Computed values

antipolar o-HfO₂ (100) film (Pbca, freestanding, 6 cation layers thick), indexed using lattice parameters 10.0, 5.2 and 5.0 Å, applied biaxial strain of -3%, nothing adsorbed | r2SCAN+rVV10 (remark: not checked against measurements; it may have no barrier to the lower form; only metastable) | mean bond length in cation layer 1 (counted from the face with the higher vacuum level): 2.035 Å | mean bond length in cation layer 2 (counted from the face with the higher vacuum level): 2.078 Å | mean bond length in cation layer 3 (counted from the face with the higher vacuum level): 2.121 Å | mean bond length in cation layer 4 (counted from the face with the higher vacuum level): 2.111 Å | mean bond length in cation layer 5 (counted from the face with the higher vacuum level): 2.083 Å | mean bond length in cation layer 6 (counted from the face with the higher vacuum level): 2.050 Å
a free-standing (001) film of 6 cation layers cut from tetragonal (P42/nmc) Hf0.5Zr0.5O2, indexed on a 3.6 × 3.6 × 5.2 Å cell, Hf and Zr in alternate planes, with 4 H2O taken up on each face per 26 Å² cell | r2SCAN+rVV10 (remark: not checked against measurements; it may have no barrier to the lower form; some molecules are loosely bound and turn easily; sensitive to the arrangement of H; only metastable) | mean bond length in cation layer 1 (counted from the face with the higher vacuum level): 2.153 Å | mean bond length in cation layer 2 (counted from the face with the higher vacuum level): 2.150 Å | mean bond length in cation layer 3 (counted from the face with the higher vacuum level): 2.150 Å | mean bond length in cation layer 4 (counted from the face with the higher vacuum level): 2.150 Å | mean bond length in cation layer 5 (counted from the face with the higher vacuum level): 2.150 Å | mean bond length in cation layer 6 (counted from the face with the higher vacuum level): 2.155 Å
free-standing 6-cation-layer (100) slab of body-centred tetragonal P42/mnm ZnO, indexed with a = 5.5 Å, b = 5.5 Å, c = 3.3 Å, (2×1) slab, each surface with 4 adsorbed H₂O per 36 Å² | r2SCAN+rVV10 (remark: not checked against measurements) | mean bond length in cation layer 1 (counted from the surface, mean of both faces): 1.968 Å | mean bond length in cation layer 2 (counted from the surface, mean of both faces): 1.968 Å | mean bond length in cation layer 3 (counted from the surface, mean of both faces): 1.967 Å
substrate-free ultrathin film of anatase-type TiO₂ (parent space group I41/amd, (100) orientation, 8 cation layers), 2×1 surface cell of 72 Å², each face with 2 units of 3 O exchanged for 2 N | r2SCAN+rVV10 (remark: not checked against measurements) | mean bond length in cation layer 1 (counted from the surface, mean of both faces): 1.874 Å | mean bond length in cation layer 2 (counted from the surface, mean of both faces): 1.926 Å | mean bond length in cation layer 3 (counted from the surface, mean of both faces): 1.959 Å | mean bond length in cation layer 4 (counted from the surface, mean of both faces): 1.943 Å